Computed values

Task: estimate the DFT (r2SCAN) result for Si at the [0001] Σ13 (31-40) symmetric tilt grain boundary in hcp Ru (one solute per 0.83 nm² of boundary area) (remark: this method missed its lab check).
Answer: E_seg,min (from a bulk Ru substitutional site, negative if bound) -1.45 eV